The reaction GeCl2(g) + H* → GeHCl2* (insertion in a surface bond) at a surface Ge atom on H-terminated Ge(110) (surface supercell of 1.36 nm²) was studied in r2SCAN+rVV10, where its r(Ge-Ge), bond formed, in the product geometry equals 2.45 Å and its length of the newly formed Ge-H bond in the product equals 1.53 Å.